{"compound": "AsCdClZn", "space_group": "#160", "method": "PBEsol", "calculated HOMO-LUMO energy gap ΔEHL [eV]": 0.000}
{"compound": "S4SnZr", "space_group": "#74", "method": "PBE", "calculated HOMO-LUMO energy gap ΔEHL [eV]": 0.167}
{"compound": "AlInO3", "space_group": "#160", "system": "point defect V_Al^0, cell size N_atoms = 35", "method": "PBE0+D3(BJ)", "calculated HOMO-LUMO energy gap ΔEHL [eV]": 2.279, "cell spin magnetic moment [μ_B]": 3, "largest local magnetic moment (spin contribution) [μ_B]": 0.657}
{"compound": "ordered Si0.5Ge0.5", "space_group": "#8", "system": "point defect Si_Ge^0 (site 1 of 6), cell size N_atoms = 36", "method": "PBEsol", "calculated HOMO-LUMO energy gap ΔEHL [eV]": 0.156, "calculated largest gap near EF [eV]": 0.207, "expt.": "Si0.5Ge0.5 (alloy, amorphous): optical gap = 1.43 eV (film, hydrogenated a-Si,Ge:H, about 50 at.% Ge, magnetron sputtered, Tauc plot)"}
{"compound": "Al3NO3", "space_group": "#166", "system": "point defect Si_N, sublattice concentration 1/4", "method": "revTPSS", "calculated HOMO-LUMO energy gap ΔEHL [eV]": 0.000}
{"compound": "MgCu2GeTe4", "space_group": "I-4", "system": "neutral Cu vacancy (site 1 of 2), 32-atom cell", "method": "PBE+D3", "calculated HOMO-LUMO energy gap ΔEHL [eV]": 0.000}
{"compound": "Ge", "space_group": "P-3m1", "system": "neutral O interstitial, under +1.5% of biaxial strain in the (0001) plane, 36-atom cell", "method": "r²SCAN", "calculated HOMO-LUMO energy gap ΔEHL [eV]": 0.071}
{"compound": "AlCuRu", "space_group": "#216", "system": "point defect Zn_Al, sublattice concentration 1/8", "method": "PBE", "calculated HOMO-LUMO energy gap ΔEHL [eV]": 0.000}
{"compound": "SiGe7", "space_group": "Cmm2", "system": "Al substituting for Ge (site 4 of 4), under -1% of biaxial strain in the (110) plane, 1 in 28", "method": "PBE", "calculated HOMO-LUMO energy gap ΔEHL [eV]": 0.000}
{"compound": "C", "space_group": "R-3m", "system": "neutral C vacancy (site 2 of 2), 36-atom cell", "method": "rVV10", "remark": "doubtful: the moment doesn't fit the electron count, so bands are partly filled on this k-mesh", "calculated HOMO-LUMO energy gap ΔEHL [eV]": 0.000}
{"compound": "Al2As3In4Sb3", "space_group": "#1", "system": "point defect V_As^0 (site 2 of 3), cell size N_atoms = 24", "method": "PBE", "calculated HOMO-LUMO energy gap ΔEHL [eV]": 0.000}
{"compound": "CaCdGeP2", "space_group": "#186", "method": "PBEsol", "calculated HOMO-LUMO energy gap ΔEHL [eV]": 0.000}